| compound | system | method | remark | ⁹⁵Mo hyperfine A-tensor eigenvalue with the smallest absolute value [MHz] | ⁹⁵Mo hyperfine A-tensor eigenvalue with the middle absolute value [MHz] | ⁹⁵Mo hyperfine A-tensor eigenvalue with the largest absolute value [MHz] | core-polarisation component of the molybdenum-95 isotropic hyperfine interaction [MHz] |
|---|---|---|---|---|---|---|---|
| rutile TiO₂ | Mo(Ti) center, charge 0, spin 1, about C2h symmetry, nucleus: Mo with 6 O at 1.97 to 2.05 Å, part of the defect and with the most spin | HSE | transition-metal guests' couplings missed their lab check; the orbital term is left out, and may be large | 46.8 | 93.4 | 95.1 | 16.9 |